DFT results

* EtCOOH adsorbed on α-cristobalite SiO2(101) with 4.9 single silanols per nm², coverage 0.61 per nm², intact: r²SCAN+rVV10 deformation energy of the surface 0.25 eV, deformation energy of the adsorbate 0.10 eV, interaction energy of the deformed adsorbate and surface -1.34 eV, nonlocal dispersion term of the adsorption energy -0.26 eV
* SiH2(NEt2)2 adsorbed on fluorinated monoclinic HfO2(-111), with 18.3 F per nm², 0.57 intact molecules per nm²: r²SCAN+rVV10 (remark: the surface is metastable, as it has a lower form; a bond of the surface opens) deformation energy of the surface 2.00 eV, deformation energy of the adsorbate 0.84 eV, interaction energy of the deformed adsorbate and surface -4.08 eV, nonlocal dispersion term of the adsorption energy -0.48 eV
* EtI adsorbed on β-Si3N4(0001) with 6.0 NH2 and 6.0 NH per nm², 0.67 intact molecules per nm²: r²SCAN+rVV10 deformation energy of the surface 0.02 eV, deformation energy of the adsorbate 0.00 eV, interaction energy of the deformed adsorbate and surface -0.49 eV, nonlocal dispersion term of the adsorption energy -0.26 eV
* AlCl adsorbed on the hydroxylated α-Al$_2$O$_3$ (0001) surface (15.3 bridging OH nm⁻²), 0.73 intact molecules per nm²: r²SCAN+rVV10 (remark: partly dissociated, with a bond stretched by over 18%) deformation energy of the surface 0.99 eV, deformation energy of the adsorbate 0.58 eV, interaction energy of the deformed adsorbate and surface -2.80 eV, nonlocal dispersion term of the adsorption energy -0.26 eV, zero-point energy change on adsorption 0.03 eV, highest harmonic wavenumber of the adsorbate 273 cm-1
* W(NtBu)2(NMe2)2 adsorbed on Si(111), with one H on each top Si atom, 0.65 intact molecules per nm²: r²SCAN+rVV10 deformation energy of the surface 0.01 eV, deformation energy of the adsorbate 0.02 eV, interaction energy of the deformed adsorbate and surface -0.58 eV, nonlocal dispersion term of the adsorption energy -0.52 eV